First-principles data

anatase TiO2 with 1 In for Ti and 1 V for Ti in 16 formula units, lowest arrangement found, stress-free, space group P1, the ideal anatase cell's axes a ≤ b by r2SCAN+rVV10 (remark: not checked against measurements) -> lattice constant a 3.783 angstrom, unit-cell edge length b 3.789 angstrom, unit cell parameter c 9.628 angstrom, V per formula unit 34.51 Å³, largest deviation of α, β or γ from 90° 0.4 °
co-substituted layered hexagonal Al0.75Sc0.25N (no buckling allowed) with Hf at a cation fraction of 2.08% and C at an anion fraction of 2.08%, fully relaxed Al35Sc12HfCN47 supercell, one special quasi-random structure by PBEsol (remark: not checked against measurements) -> a 3.411 angstrom, c lattice parameter 4.263 angstrom
Mg/Si co-substituted Al0.67Sc0.33N in the layered hexagonal phase, kept flat, with cation-site fractions of 4.17% and 4.17%, respectively, fully relaxed Al28Sc16Si2Mg2N48 supercell, one special quasi-random structure by r2SCAN (remark: not checked against measurements) -> a 3.443 angstrom, c lattice parameter 4.273 angstrom
niobium disilicide in P6222, hexagonal by r2SCAN -> lattice constant a 4.794 angstrom, unit-cell parameter c 6.579 angstrom [experiment: a = 4.78, c = 6.57 Å (CrSi2 type)]
rutile TiO2 with 1 In for Ti and 1 interstitial Li in 16 formula units, lowest arrangement found, stress-free, space group P1, the ideal rutile cell's axes a ≤ b by LDA (remark: not checked against measurements; the rutile cell can't hold a distortion that may lower it) -> lattice constant a 4.561 angstrom, unit-cell edge length b 4.630 angstrom, unit cell parameter c 2.934 angstrom, V per formula unit 30.98 Å³, largest deviation of α, β or γ from 90° 0.1 °
polar orthorhombic ZrO2 (space group Pca2_1) with 6.25% of the cations replaced by Sr and 12.5% by Ta, fully relaxed Zr26Ta4Sr2O64 supercell, one special quasi-random structure by PBEsol (remark: not checked against measurements) -> a 5.267 angstrom, cell parameter b 5.061 angstrom, c lattice parameter 5.110 angstrom
planar-constrained hexagonal h-GaN with 25% of the cations replaced by Nd, fully relaxed Ga36Nd12N48 supercell, one special quasi-random structure by LDA (remark: not checked against measurements) -> a 3.476 angstrom, c lattice parameter 4.898 angstrom
perovskite SrTiO3/BaZrO3 (111) superlattice, alternating 2 and 2 cation layers, stress-free, space group P1, pseudocubic axes with a ≤ b ≤ c by LDA (remark: not checked against measurements) -> lattice constant a 3.995 angstrom, unit-cell edge length b 3.997 angstrom, unit cell parameter c 4.021 angstrom, V per formula unit 64.22 Å³, mean interoctahedral B–X–B bond angle 170.3 °, largest deviation of α, β or γ from 90° 0.2 °